* amorphous In-Ga-Zn-O (In:Ga:Zn = 2:3:1), O atom (bonded to 1 In, 3 Ga and 1 Zn at 1.95 to 2.34 Å), quenched sample no. 3, free of defects: LAK on r2SCAN geometries (remark: such values missed their lab check; a learned potential made the glass) ¹⁷O QCC (C_Q) 2.15 MHz
* bare TiN (100) substrate, adsorbed product of the step SiH3* → SiH2* + H* (earlier: SiH3(NiPr2) dissociates at its bond to NiPr2), areal coverage of 0.86 per square nanometer: r2SCAN on r2SCAN+rVV10 geometries (remark: the product may have lower forms) work function of the adsorbate-covered surface 3.30 eV
* ZrSi2 (space group Cmcm), (101) surface, C49 structure, axes c < a < b, 13.0 Å slab, relaxed in the 1×1 cell, a cut that shares one atomic plane's atoms between the two sides, with Si outermost on one side and Zr and Si on the other, on the side cut with Si outermost, for the Zr atom 0.50 Å below the outermost atom: r2SCAN meta-GGA (remark: may depend on the slab's thickness) vertical shift from the bulk lattice site (positive towards the vacuum) -0.14 Å, magnitude of the lateral shift from the unrelaxed bulk position 0.02 Å, Bader charge 1.43 e, d_min(Zr-Si) 2.618 Å
* Si2H6* → SiH3SiH2* + H* on Ni/Si-terminated NiSi(111) with 1.9 (EtCp) per nm² already adsorbed, A = 1.54 nm²: RPBE//rev-vdW-DF2 (remark: the reactant is unbound in this method, so this means little) intrinsic activation energy of the surface step, from the adsorbed reactant 0.28 eV
* antipolar orthorhombic (Pbca) Hf0.5Zr0.5O2 with Sc on 12.5% of the cation sites and W on 6.25% of the cation sites, stress-free, one quasi-random Hf13Zr13Sc4W2O64 cell: HSE06 on r2SCAN+rVV10 geometries (remark: not checked against measurements) calculated electronic band gap (counting any defect levels) 3.72 eV
* amorphous In-Ga-Zn-O (In:Ga:Zn = 1:2:1), H on metal at an O vacancy holding two H (charge 0): HSE06 on r2SCAN geometries (remark: such values missed their lab check, which had only other elements; a learned potential made the glass; some sites include a lasting rearrangement of the glass) ²H C_Q magnitude (mean of 16 sites) 0.069 MHz, min abs(C_Q) for ²H over 16 sites 0.041 MHz, max. absolute ²H QCC (C_Q, 16 sites) 0.102 MHz, spread (1 s.d.) in the absolute value of the nuclear quadrupole coupling constant C_Q of ²H among 16 sites 0.018 MHz, site-averaged ²H quadrupolar coupling magnitude abs(C_Q) over 6 sites bonded to 1 Ga and 1 Zn 0.079 MHz, site-averaged ²H quadrupolar coupling magnitude abs(C_Q) over 3 sites bonded to 1 In and 1 Ga 0.062 MHz
* a-SiOₓ (x = 1.5, Si44O66 model), reaction Si-Si + HCl → Si-Cl + H-Si of one molecule with one Si-Si bond, one bond of length 2.42 Å picked for a low product, attacked Si linked to 2 O and 2 Si, leaving Si linked to 2 O and 2 Si making 102°, 111° and 117° with the bond: r2SCAN+rVV10 (remark: barely checked against measurements; the glass is a bond-switching model; other bonds change too; probably about 0.2 eV too low, to judge by coupled cluster on molecules; the highest of 3 saddles) reaction barrier measured from the free molecule and the empty glass 1.45 eV, activation barrier ΔE‡ referenced to the molecule's most stable precursor state at the bond 1.68 eV
* initially bare Si(111), with adatoms and rest atoms (2×2), after adsorbing 2.6 I per nm², reaction I(g) → I(surface), 1.53 nm² cell: RPBE//r2SCAN+rVV10 (remark: r2SCAN+rVV10 missed its lab check on metals; a rebuilt layer, which a real surface needn't reach) integral reaction energy at this coverage, averaged from zero coverage -2.57 eV
* gaseous Nb(NtBu)Br2, name: dibromo(tert-butylimido)niobium: G0W0@ωB97X-D3(BJ)//ωB97X-D3(BJ) (remark: not checked against measurements) BE of occupied level 13 (levels counted from the highest, degeneracies grouped) 14.3 eV, BE of occupied level 14 (levels counted from the highest, degeneracies grouped) 15.6 eV, BE of occupied level 15 (levels counted from the highest, degeneracies grouped) 15.8 eV, BE of occupied level 16 (levels counted from the highest, degeneracies grouped) 18.0 eV, BE of occupied level 17 (levels counted from the highest, degeneracies grouped) 22.7 eV, BE of occupied level 18 (levels counted from the highest, degeneracies grouped) 23.1 eV
* (111)-oriented germanium in which every top surface atom carries one H atom, etch step (*Ge)GeH2Cl → *GeCl + GeH2(g) (GeH2 leaving), in-plane cell area of 1.25 nm²: r2SCAN+rVV10 change in outward dipole moment per cell after the reaction step and removal of any gaseous product, relative to the surface before the step -0.04 e Å
* AlN(0001) with 0.75 ML F (relative to top-layer Al), ligand transfer F* + BCl3 → Cl* + BFCl2, which hands Cl to a top Al atom (originally bonded to 3 N and 3 F), cell area 1.33 nm²: HSE06-D3(BJ)//r2SCAN+rVV10 (remark: r2SCAN+rVV10 missed its lab check on barriers; a higher saddle may lie on the way; a more strongly bound state lies off this path; the polar slab has an unscreened field) overall energy barrier, desorption included (largest energy rise from any state to any later state) 1.78 eV
* OCFO* → CO2* + F* on Ir(100): harmonic transition-state theory on optB88-vdW//rev-vdW-DF2 (remark: the same calculation in rev-vdW-DF2 missed its lab check on barriers; the saddle is mainly another motion than the bond's breaking) log10 of the forward rate constant in s⁻¹ at 200 °C 3.6, log10 of the forward rate constant in s⁻¹ at 300 °C 5.3, log10 of the forward rate constant in s⁻¹ at 400 °C 6.5, log10 of the backward rate constant in site⁻¹ s⁻¹ at 300 °C and unit coverages 6.8
* alpha-quartz SiO2 (space group No. 154), (S(O)–Sn(Si)) defect complex, charge -1, spin 1/2, about C1 symmetry, nucleus: Si with 4 O at 1.57 to 1.63 Å, 3.37 Å from the atom with the most spin: PBEsol on HSE06 geometries (remark: the isotropic part lacks core polarization) isotropic hyperfine interaction with the ²⁹Si nucleus -12.1 MHz, A_dip(²⁹Si) (A∥ = A_iso + 2A_dip) -0.55 MHz
* the reaction Co(EtCp)2(g) + 5 CH3OH(g) → Co(s) + 7 C2H4(g) + 5 HCHO(g): ωB97M-V with measured sublimation enthalpies (remark: this method missed its lab check) enthalpy change of the reaction at 298 K 6.49 eV
* fluorinated wurtzite ZnO(10-10) with 11.9 F per nm², surface F atom (bonded to Si of the adsorbate; level with the adsorbate-free surface's top heavy atom) beside reacted SiMe3Cl (split into C3H9Si (on F) and Cl (on Zn)), areal coverage of 0.75 per square nanometer: HSE06 ΔSCF on r2SCAN+rVV10 geometries (remark: its lab check passed, but had no case like this; the surface is metastable, as it has a lower form; other products may be lower) F 1s binding energy (referenced to the vacuum level of the adsorbate-free surface, calibrated to one measured line) 692.19 eV
* a-GaZnO (Ga:Zn = 1:2), Zn atom (bonded to 4 O; 2.80 Å from the defect) at interstitial H (charge -1; as a hydroxyl; nearest metals Ga at 2.4 Å, Ga at 2.5 Å, Zn at 2.8 Å, Ga at 2.8 Å and Zn at 3.3 Å): LAK on r2SCAN geometries (remark: such values missed their lab check; a learned potential made the glass; it may ionize in a larger cell; metals trap two of the electrons, and in HSE06 such forms are almost never as stable as charge +1; includes a lasting rearrangement of the glass) ⁶⁷Zn quadrupolar coupling constant C_Q -22.4 MHz
* tetragonal SrTiO3 (space group No. 140), Ni(Ti), net spin moment: 0 μB for charge 0, 1 μB for charge -1: r2SCAN meta-GGA (remark: one charge is never the lowest (negative U); depends on the cell's size; may include a distortion of the host itself; such barriers missed their lab check, and real ones can be far lower) E_b (Marcus), electron capture, q = 0 0.07 eV, classical hole-capture energy barrier from the crossing of the configuration-coordinate curves, initial charge -1 0.00 eV, Marcus barrier for hole capture in charge state -1 0.01 eV
* hexagonal Al1 N1 Ti2 (space group No. 194), Cl trapped at a vacancy of N, Cl coordination: 6 Ti, incl. E_f(V_N) vs. elemental N, Cl source: HCl, H2 released: r2SCAN meta-GGA (remark: not checked against measurements) energy of solution ΔE_sol (ZPE not included) 5.45 eV, heat of solution with zero-point correction 5.47 eV
* HfO2(001) (monoclinic, clean surface), surface O atom (bonded to 4 Hf; 2.8 Å below the adsorbate-free surface's top heavy atom) beside reacted SiH(NMe2)3 (split into C4H13N2Si (on Hf and O) and C2H6N (on Hf)), areal coverage of 0.95 per square nanometer: PBEsol ΔSCF on r2SCAN+rVV10 geometries (remark: its lab check passed, but had no case like this; the surface is metastable, as it has a lower form; other products may be lower) O 1s binding energy (referenced to the vacuum level of the adsorbate-free surface, calibrated to one measured line) 536.20 eV, ΔBE(O 1s) vs. the substrate peak 0.02 eV
* polar o-phase (Pca21) HfO2 (111) layer between two grounded Ni (111) contacts, 6 cation layers thick, fcc Ni strained to match the film, abrupt interfaces, single domain, polarization referenced to cubic fluorite: HSE06 band edges on the r2SCAN+rVV10 line-up (remark: this method missed its lab check) electron barrier Φ_e at the interface with negative bound polarization charge 2.31 eV, n-type Schottky barrier with polarisation pointing towards the interface 2.39 eV, p-type SBH (polarization away from the interface) 3.80 eV, Φ_p (P pointing toward the interface) 3.72 eV
* β-Si3N4(0001) with Cl and NH coverages of 6.0 and 6.0 nm⁻², etch step (*N)2(*NH)SiCl + HF(g) + HF(g) → (*N)2SiClF + *NH2 + HF(g) (HF breaking the Si-N back bond (to *NH), with a second HF as the proton's relay), in-plane cell area of 1.50 nm²: r2SCAN+rVV10 (remark: one edge is a state of the slab's back; the path runs on past a lower adduct) E_HOMO − E_vac of the slab (after the step, any gaseous product desorbed) -6.56 eV, bottom of the slab's unoccupied states relative to vacuum at the end of the step, with any evolved gas removed -1.97 eV
* HCN on the Al/Cu-terminated (101) facet of the θ phase of CuAl2: rev-vdW-DF2 d_min(C–Al), adsorbate C to surface Al 2.02 Å, d_min(C–Cu), adsorbate C to surface Cu 2.06 Å, d_min(N–Al), adsorbate N to surface Al 1.93 Å, intra-adsorbate C–H bond length 1.10 Å, intra-adsorbate C–N bond length 1.46 Å
* a-InGaO (In:Ga = 1:2), O atom (bonded to 2 In and 1 Ga at 2.00 to 2.10 Å), quenched sample no. 6, free of defects: LAK on r2SCAN geometries (remark: such values missed their lab check; a learned potential made the glass) ¹⁷O QCC (C_Q) -3.59 MHz
* MgAl2O4 spinel (space group Fd-3m), Ni on Al's site: r2SCAN meta-GGA QTAIM charge of the Ni atom with the defect in the +1 charge state 1.56 e, QTAIM charge of the Ni atom with the defect in the 0 charge state 1.44 e, QTAIM charge of the Ni atom with the defect in the -1 charge state 1.25 e
* zinc blende ZnS doped with 50% Mg on the cation sites, zero stress, one Zn24Mg24S48 special quasirandom structure (SQS): r2SCAN+rVV10 (remark: not checked against measurements) total energy difference with respect to the wurtzite phase 4.6 meV per formula unit
* Ta(110) clean surface, reaction SiH3(NiPr2) → SiH3* + NiPr2* (dissociative adsorption), surface supercell of 1.23 nm²: r2SCAN+rVV10 (remark: this method missed its lab check on barriers; a barrierless path may exist; a lower path may exist) activation energy from the adsorbed state 0.20 eV, saddle-point energy relative to the separated reactants -2.77 eV
* a free-standing (001) film of 6 cation layers cut from polar orthorhombic (Pca21) Hf0.5Zr0.5O2, polar axis c, Hf and Zr in alternate planes, 1×2 cell, with 2 × (OH⁻ added on the positive face and H⁺ added on the negative face), doped with 1 Mg for Hf and 1 O vacancy per 53 Å² cell, dopants in the outermost cation layer at the polarization's positive face: r2SCAN+rVV10 (remark: not checked against measurements; sensitive to the arrangement of H) vacuum-level offset of the doped film minus that of the undoped film (positively polarized surface relative to negatively polarized surface) 0.34 eV
* cubic C (space group No. 227), Fe(C), charge -1, spin 1/2, about C3v symmetry, nucleus: C with 4 C at 1.49 to 1.55 Å, 2.64 Å from the atom with the most spin, mean of 3 alike: HSE06 hybrid DFT carbon-13 contact hyperfine coupling 16.9 MHz, dipolar part of the ¹³C hyperfine interaction, (A∥ − A_iso)/2 1.88 MHz, N↑ − N↓ in the atom's Voronoi cell 0.019 electrons, s-orbital spin population in the atom's PAW sphere 0.002 electrons, p-projected spin magnetization within the atom's PAW sphere 0.007 electrons
* reaction Pt(acac)2(g) + 6 H2O(g) → Pt(s) + 10 CO(g) + 13 H2(g), acac: acetylacetonate: rev-vdW-DF2 (remark: this method missed its lab check, putting depositions too far uphill) reaction energy from total electronic energies 15.26 eV, free energy of reaction, ΔG_r, at 200 °C and a partial pressure of 1 bar for each gas 1.80 eV, free energy of reaction, ΔG_r, at 300 °C and a partial pressure of 1 bar for each gas -0.37 eV, free energy of reaction, ΔG_r, at 400 °C and a partial pressure of 1 bar for each gas -2.55 eV
* reaction Rh(EtCp)(chd)* + O* → Rh(chd)* + cyclo[C(CH2CH3)(O)CHCHCHCH]* on Rh(211) precovered with 7.9 O per nm², 1.78 nm² cell, chd: 1,3-cyclohexadiene: rev-vdW-DF2 (remark: this method missed its lab check on clean surfaces' barriers; the surface itself rearranges; the layer rearranges into a higher form than its reference, and a lower one may exist; DFT didn't follow the whole path; the clean surface's cell may differ in width; the clean surface's value is doubtful; it binds differently on the clean surface) change in apparent activation energy relative to the clean surface, both measured from the gas phase 2.16 eV
* hexagonal La2O3, (Si(La)–O(i)) defect complex, charge +2, spin 1/2, about Cs symmetry, nucleus: O with 1 O at 1.32 Å and 5 La at 2.58 to 3.20 Å, 1.32 Å from the atom with the most spin: HSE06 hybrid DFT p-projected spin magnetization within the atom's PAW sphere 0.293 electrons
* SiH2(NHtBu)2 adsorbed on bare β-Ga2O3(010), adsorbed without dissociation, 0.49/nm²: HSE06-D3//r2SCAN+rVV10 (remark: not checked against measurements; the surface is metastable, as it has a lower form; at best metastable, as a reacted form is lower in r2SCAN+rVV10; a bond of the surface opens) electronic adsorption energy ΔE_ads, exothermic negative -3.58 eV